DFT results

According to r²SCAN+rVV10, a (102) slab of AgInSeS (space group I2₁2₁2₁) has a surface energy γ of 0.54 J/m2.